Simulation summary

* CH3C(CH2)CH2_ads → TMM_ads + H_ads on the (10-11) face of Ru, tmm: trimethylenemethane: rev-vdW-DF2 transition-state C–H bond length for the bond being broken 1.49 Å, transition-state imaginary-mode wavenumber with immobile slab atoms, sign dropped 855 1/cm, net Bader charge of the adsorbate at the transition state -0.46 e, zero-point vibrational energy correction to the forward reaction barrier -0.09 eV
* the reaction MoH2Cp2* + O* → MoH2(cyclo[CCHCHCHCH])(Cp)* + OH* on Mo(110) precovered with 11.4 O per nm², 1.75 nm² cell: rev-vdW-DF2 (remark: the layer has a lower arrangement that the search missed; the layer rearranges into a higher form than its reference, and a lower one may exist) transition-state C–H bond length for the bond being broken 1.55 Å, d_TS(H-O), forming bond 1.23 Å, transition-state imaginary-mode wavenumber with immobile slab atoms, sign dropped 1546 1/cm, net Bader charge of the adsorbate at the transition state -0.89 e, zero-point vibrational energy correction to the forward reaction barrier -0.18 eV
* the reaction CH2CHCHC* → CHCHCHC* + H* on Ir(111): rev-vdW-DF2 transition-state C–H bond length for the bond being broken 1.48 Å, transition-state imaginary-mode wavenumber with immobile slab atoms, sign dropped 755 1/cm, net Bader charge of the adsorbate at the transition state -0.47 e, zero-point vibrational energy correction to the forward reaction barrier -0.15 eV
* EtCp(ads) + O(ads) → cyclo[C(CHCH3)CHCHCHCH](ads) + OH(ads) on Rh(111): rev-vdW-DF2 (remark: the barrier may be too low, as DFT didn't follow the whole path) transition-state C–H bond length for the bond being broken 1.44 Å, d_TS(H-O), forming bond 1.14 Å, transition-state imaginary-mode wavenumber with immobile slab atoms, sign dropped 890 1/cm, net Bader charge of the adsorbate at the transition state -0.69 e, zero-point vibrational energy correction to the forward reaction barrier -0.13 eV